{"formula": "W₂MoS₅Te", "sg": "No. 156", "xc": "HSE06+D3(BJ)", "computed Eg (direct) [eV]": 1.306, "hole effective mass mh* harmonically averaged over directions [mₑ]": 0.926}
{"formula": "Nb₂Ni", "sg": "No. 129", "xc": "SevenNet-l3i5 (machine-learned potential)", "arithmetic mean of the Voigt and Reuss shear moduli [GPa]": 46.09, "E_Hill [GPa]": 129.3, "c11 [GPa]": 266.0, "c12 [GPa]": 198.4, "c13 [GPa]": 193.1, "c33 [GPa]": 295.4}
{"formula": "AgCu2Sn4", "sg": "R-3m", "xc": "PET-OMat-S (machine-learned potential)", "c44 [GPa]": 22.73, "isotropic Poisson ratio (VRH)": 0.365, "vL (polycrystal) [km s⁻¹]": 3.313, "speed of sound (shear waves, polycrystal) [km s⁻¹]": 1.528, "θD from elastic constants [K]": 182.8}
{"formula": "CrPd", "sg": "No. 123", "xc": "GGA-PBEsol", "ΔHf [eV per atom]": 0.10}
{"formula": "Ba₃O", "sg": "No. 67", "xc": "r²SCAN", "cell volume per atom [Å^3/atom]": 55.9}
{"formula": "CoPt₂Ni₉", "sg": "No. 164", "case": "(0001) plane strained biaxially by +0.5%", "xc": "GGA-PBEsol", "net magnetic moment μ [Bohr magnetons per atom]": 0.68}
{"formula": "CaGa₂Bi₂", "sg": "No. 194", "xc": "r²SCAN", "density [g/cc]": 6.608, "avg. NN distance rNN [Å]": 2.761, "a-axis lattice constant [Å]": 4.412, "unit cell dimension c [Å]": 17.81, "mean Ga-site bond distance (CN = 4) [Å]": 2.709}
{"formula": "Zr₃VIn₂C₂", "sg": "No. 156", "xc": "SevenNet-l3i5 (machine-learned potential)", "min. optical phonon freq. at Γ (imag. as negative) [cm-1]": 45.46}
{"formula": "Ca2LaYIn4Si4", "sg": "C2/m", "xc": "SOGGA11", "remark": "doubtful: it includes the strain energy of another functional's geometry", "ΔHf [eV per atom]": -0.40}
{"formula": "C₆HI₂N₃O₆", "sg": "No. 5", "xc": "rVV10", "B0 [GPa]": 18}
{"formula": "YIrAl₆", "sg": "No. 123", "xc": "GGA-PBEsol", "cell volume per atom [Å^3/atom]": 18.6}
{"formula": "Mg₂PdAl", "sg": "No. 123", "xc": "EAM (force field)", "remark": "doubtful: it relaxed to a cell whose proportions differ from the given one's by over 8%", "cell volume per atom [Å^3/atom]": 18.5}
{"formula": "GdScGa", "sg": "No. 139", "xc": "GGA-PBEsol", "density of states N(E) averaged over approximately EF ± 0.2 eV [states/eV per atom]": 1.004, "spin polarisation of the electronic states near the Fermi level [%]": 18.61, "largest local magnetic moment (spin contribution) [μB]": 6.902}
{"formula": "BSe", "sg": "No. 225", "xc": "RPA@r2SCAN", "ΔHf [eV per atom]": 0.90}
{"formula": "TiCo3", "sg": "Fm-3m", "xc": "HSE", "remark": "doubtful: it includes the strain energy of another functional's geometry", "ΔHf [eV per atom]": -0.32}
{"formula": "Mn₃NiSi₄", "sg": "No. 146", "xc": "SevenNet-0 (machine-learned potential)", "arithmetic mean of the Voigt and Reuss shear moduli [GPa]": 68.81, "E_Hill [GPa]": 182.3, "c11 [GPa]": 266.7, "c12 [GPa]": 118.4, "c13 [GPa]": 129.8, "c33 [GPa]": 268.9}